DFT results

Q: What does DFT (r2SCAN) give for SrCa$_{2}$SnO (strontium calcium tin oxide) (space group P4/mmm, #123)?
A: The absorption of a small sphere in water (400 to 700 nm) is 11 μm²/μm³ and the absorption of a small sphere in water (700 to 1350 nm) is 4.3 μm²/μm³.